a collision-limit estimate on CCSD(T)//PBE0-D3(BJ) with Lindemann falloff gives the gas-phase reaction CH3NC(CH3)NCO → CH3NC(CH3)N + CO (remark: not checked against measurements; the program warned about an electronic state; a species has a lower, rearranged form; the products need a change of spin) an upper-limit log10 k (k in s⁻¹) at 300 °C with 100 Pa of N2 as bath gas of -8.3.